DFT results

1. LaY2Co2 (C2/c): r²SCAN number of 5d electrons per lanthanum atom in filled states 2.7, La 5d-band center vs. EF (occupied states) -1.61 eV, number of 4f electrons per lanthanum atom in filled states 0.2, La 4f-band center vs. EF (occupied states) -1.14 eV, number of 4d electrons per yttrium atom in filled states 2.0, Y 4d-band center vs. EF (occupied states) -1.69 eV
2. V₂BeO₆ (C2/c, monoclinic): r²SCAN number of 3d electrons per vanadium atom in filled states 2.9, normalized first moment of the occupied V 3d projected density of states about the VBM -3.26 eV, number of 2p electrons per oxygen atom in filled states 4.8, normalized first moment of the occupied O 2p projected density of states about the VBM -2.25 eV
3. Au₄Pd₃Y (I4/mmm, tetragonal): r²SCAN number of 4d electrons per yttrium atom in filled states 2.0, Y 4d-band center vs. EF (occupied states) -3.77 eV, number of 4d electrons per palladium atom in filled states 9.4, Pd 4d-band center vs. EF (occupied states) -2.44 eV, number of 5d electrons per gold atom in filled states 9.7, Au 5d-band center vs. EF (occupied states) -4.56 eV
4. V₂BaTeO₈ (P2₁/c, monoclinic): r²SCAN number of 5p electrons per tellurium atom in filled states 1.7, normalized first moment of the occupied Te 5p projected density of states about the VBM -4.73 eV, number of 2p electrons per oxygen atom in filled states 4.9, normalized first moment of the occupied O 2p projected density of states about the VBM -2.68 eV
5. SnInMgLa (Pmmm, orthorhombic): r²SCAN number of 5p electrons per indium atom in filled states 2.1, In 5p-band center vs. EF (occupied states) -2.15 eV, number of 5s electrons per tin atom in filled states 1.4, Sn 5s-band center vs. EF (occupied states) -7.17 eV, number of 5p electrons per tin atom in filled states 2.8, Sn 5p-band center vs. EF (occupied states) -2.22 eV
6. BaAcMnO4 (I4mm): r²SCAN+U number of 5p electrons per barium atom in filled states 5.8, Ba 5p-band center vs. EF (occupied states) -12.00 eV, number of 3d electrons per manganese atom in filled states 4.9, Mn 3d-band center vs. EF (occupied states) -4.26 eV, number of 6d electrons per actinium atom in filled states 1.1, Ac 6d-band center vs. EF (occupied states) -3.78 eV
7. ScInSn2 (P4/mmm): r²SCAN number of 3d electrons per scandium atom in filled states 1.9, Sc 3d-band center vs. EF (occupied states) -2.09 eV, number of 5s electrons per indium atom in filled states 1.3, In 5s-band center vs. EF (occupied states) -5.53 eV, number of 5p electrons per indium atom in filled states 2.0, In 5p-band center vs. EF (occupied states) -4.09 eV
8. Eu₂KCsSb₂ (P4mm, tetragonal): r²SCAN+rVV10 number of 5p electrons per cesium atom in filled states 5.9, normalized first moment of the occupied Cs 5p projected density of states about the VBM -10.15 eV, number of 3p electrons per potassium atom in filled states 6.0, normalized first moment of the occupied K 3p projected density of states about the VBM -15.85 eV, number of 5d electrons per europium atom in filled states 1.4, number of 4f electrons per europium atom in filled states 6.9
9. SnFe₂Sr₃O₉ (P3̄m1, trigonal): r²SCAN+U number of 2p electrons per oxygen atom in filled states 5.1, O 2p-band center vs. EF (occupied states) -2.33 eV
10. CoY₂GeO₆ (P2₁/c, monoclinic): r²SCAN+U number of 4p electrons per germanium atom in filled states 0.9, normalized first moment of the occupied Ge 4p projected density of states about the VBM -5.14 eV, number of 2p electrons per oxygen atom in filled states 5.0, normalized first moment of the occupied O 2p projected density of states about the VBM -2.91 eV
11. Ca6GeO8 (Fm-3m): r²SCAN number of 4s electrons per germanium atom in filled states 0.7, normalized first moment of the occupied Ge 4s projected density of states about the VBM -6.30 eV, number of 4p electrons per germanium atom in filled states 1.0, normalized first moment of the occupied Ge 4p projected density of states about the VBM -3.24 eV, number of 2p electrons per oxygen atom in filled states 5.3, normalized first moment of the occupied O 2p projected density of states about the VBM -1.22 eV
12. Ru₂CaGeAs (I4mm, tetragonal): r²SCAN number of 4s electrons per arsenic atom in filled states 1.6, As 4s-band center vs. EF (occupied states) -12.09 eV, number of 4p electrons per arsenic atom in filled states 3.6, As 4p-band center vs. EF (occupied states) -4.42 eV
13. Pu₂CrNaN₄ (Cmcm, orthorhombic): r²SCAN number of 3d electrons per chromium atom in filled states 4.3, Cr 3d-band center vs. EF (occupied states) -3.28 eV, number of 6d electrons per plutonium atom in filled states 1.7, Pu 6d-band center vs. EF (occupied states) -3.70 eV, number of 5f electrons per plutonium atom in filled states 5.1, Pu 5f-band center vs. EF (occupied states) -1.41 eV
14. Fe₈Ti₄GeSi₃ (R3̄m, rhombohedral): r²SCAN number of 4p electrons per germanium atom in filled states 3.2, normalized first moment of the occupied Ge 4p projected density of states about the VBM -4.55 eV, number of 3p electrons per silicon atom in filled states 3.1, normalized first moment of the occupied Si 3p projected density of states about the VBM -4.46 eV
15. shandite-type In₂Ni₃Se₂: r²SCAN number of 3d electrons per nickel atom in filled states 8.9, Ni 3d-band center vs. EF (occupied states) -2.01 eV, number of 5s electrons per indium atom in filled states 1.4, In 5s-band center vs. EF (occupied states) -5.51 eV, number of 5p electrons per indium atom in filled states 1.9, number of 4p electrons per selenium atom in filled states 4.4
16. In₃Zn₂Ba₃ (Cmcm, orthorhombic): r²SCAN number of 5p electrons per indium atom in filled states 3.1, In 5p-band center vs. EF (occupied states) -1.44 eV
17. ScCuSrS₃ (Cmcm, orthorhombic): r²SCAN number of 3d electrons per copper atom in filled states 9.7, normalized first moment of the occupied Cu 3d projected density of states about the VBM -2.19 eV, number of 3d electrons per scandium atom in filled states 1.7, number of 3p electrons per sulfur atom in filled states 5.0, normalized first moment of the occupied S 3p projected density of states about the VBM -3.22 eV
18. LaAg₂Cs₃F₉ (P3̄m1, trigonal): r²SCAN number of 5p electrons per cesium atom in filled states 5.9, Cs 5p-band center vs. EF (occupied states) -7.42 eV, number of 4d electrons per silver atom in filled states 9.6, Ag 4d-band center vs. EF (occupied states) -2.21 eV, number of 5d electrons per lanthanum atom in filled states 1.0, La 5d-band center vs. EF (occupied states) -4.68 eV
19. C₁₂H₁₂BiI₃N₂ (P1̄, triclinic): r²SCAN+rVV10 number of 6s electrons per bismuth atom in filled states 2.0, normalized first moment of the occupied Bi 6s projected density of states about the VBM -9.85 eV, number of 6p electrons per bismuth atom in filled states 2.1, normalized first moment of the occupied Bi 6p projected density of states about the VBM -3.39 eV, number of 5p electrons per iodine atom in filled states 5.4, normalized first moment of the occupied I 5p projected density of states about the VBM -1.14 eV
20. MgCaSi₂ (Pnma, orthorhombic): r²SCAN number of 3p electrons per silicon atom in filled states 3.7, Si 3p-band center vs. EF (occupied states) -3.34 eV
21. Fe₄Nb₅P₄ (I4/m, tetragonal): r²SCAN number of 4d electrons per niobium atom in filled states 4.4, Nb 4d-band center vs. EF (occupied states) -3.06 eV, number of 3d electrons per iron atom in filled states 6.8, Fe 3d-band center vs. EF (occupied states) -2.81 eV, number of 3p electrons per phosphorus atom in filled states 3.6, P 3p-band center vs. EF (occupied states) -5.48 eV
22. β-VSr₂O₄: r²SCAN+U number of 3d electrons per vanadium atom in filled states 3.1, normalized first moment of the occupied V 3d projected density of states about the VBM -4.22 eV, number of 2p electrons per oxygen atom in filled states 5.1, normalized first moment of the occupied O 2p projected density of states about the VBM -4.18 eV
23. Na₂CmF₆ (P3̄, trigonal): r²SCAN occupation number n_6d per Cm atom 1.1, center of gravity of occupied Cm 6d states relative to the valence band edge Ev -3.00 eV, occupation number n_5f per Cm atom 6.6, center of gravity of occupied Cm 5f states relative to the valence band edge Ev -1.28 eV, number of 2p electrons per fluorine atom in filled states 5.6, normalized first moment of the occupied F 2p projected density of states about the VBM -1.92 eV
24. NiHf₂GeSi (C2/m, monoclinic): r²SCAN number of 5d electrons per hafnium atom in filled states 3.2, Hf 5d-band center vs. EF (occupied states) -2.69 eV, number of 3d electrons per nickel atom in filled states 8.9, Ni 3d-band center vs. EF (occupied states) -2.63 eV, number of 4s electrons per germanium atom in filled states 1.2, Ge 4s-band center vs. EF (occupied states) -9.72 eV